When a Co substitutional on Ir (CoIr) in iridium palladium germanide IrPdGe (space group P4/nmm) (substitution level 1/8) is calculated with GGA-PBEsol, the length of lattice vector a is 3.794 Å, the cell length c is 6.305 Å, the average distance from the dopant site to its 12 nearest neighbors is 2.683 Å and the volumetric strain based on volume per atom is -1.773 %.

When the (110) surface of Sc-Zr-Ru-In compound ScZrRuIn (space group P4mm) (4.5 Å thick layer) is calculated with GGA-PBEsol, the surface energy σ is 1.52 J/m².

When a Rb substitutional on Sr (RbSr) in strontium indium tin oxide SrIn2SnO6 (space group R3) (substitution level 1/4) is calculated with GGA-PBEsol, the total spin magnetic moment of the cell is 1 μB and the maximum spin magnetic moment on a single atom is 0.156 μB.

When a neutral Mo vacancy in Ta3Mo (space group Fm-3m) (32-atom cell) is calculated with DFT-LDA, the N(E) within ~0.4 eV of EF is 1.093 states/eV per atom.

We ran r²SCAN on a neutral Se antisite on the Te site (SeTe) (site 1 of 3) in ordered Mg0.25Cd0.75Se0.25Te0.75 (space group R3m) (supercell of 32 atoms) and found that its average outward relaxation of the first-neighbor shell around the defect is -0.131 Å and its maximum host-atom displacement Δr_max is 0.166 Å.

We ran GGA-PBEsol on the (110) surface of Ir-Au compound IrAu8 (space group I4/mmm) (18.2 Å thick layer) and found that its N(E) within ~0.2 eV of EF is 0.547 states/eV per atom.

We ran DFT-LDA on Sb substituting for Te (next to 1 Ga and 2 In) in InGa7Te2Se6 (space group P1) (1 in 4) (remark: doubtful: it includes the strain energy of another functional's geometry) and found that its substitutional energy is 1.00 eV.

When the (11-20) surface of hexagonal gadolinium sesquioxide (5.6 Å thick layer) is calculated with r²SCAN (remark: doubtful: it includes the strain energy of another functional's geometry), the surface energy σ is 1.55 J/m².

We ran GGA-PBEsol on a Mo substitutional on Fe (MoFe) in L12 Fe3Ga (space group Pm-3m) (substitution level 1/24) and found that its N(E) within ~0.4 eV of EF is 0.727 states/eV per atom, its spin polarisation near the Fermi level is -17.46 %, its total spin magnetic moment of the cell is 50.2 μB and its maximum spin magnetic moment on a single atom is 2.388 μB.

When Mg substituting for Al (11-fold site) in Cu2Al3 (space group P-3m1) (1 in 18) is calculated with GGA-PBEsol, the N(E) within ~0.4 eV of EF is 0.268 states/eV per atom.

We ran r²SCAN on the (100) surface of Cr2B (space group I4/mcm) (7.6 Å film) (remark: doubtful) and found that its average nearest-neighbor distance is 2.123 Å, its slab thickness between the outermost nuclei is 6.985 Å and its closest atom–atom distance is 2.093 Å.

When the (11-20) surface of HfTi3As2P2 (space group P3m1) (8.9 Å film) is calculated with optB88-vdW, the N(E) within ~0.2 eV of EF is 0.635 states/eV per atom.